A Br-on-Cl substitution in a sheet of cadmium(II) chloride (1 of 24 replaced) was studied in DFT (PBEsol), where its calculated largest eigenvalue gap in the neighborhood of the Fermi level equals 3.876 eV and its calculated E_LUMO − E_HOMO equals 3.876 eV.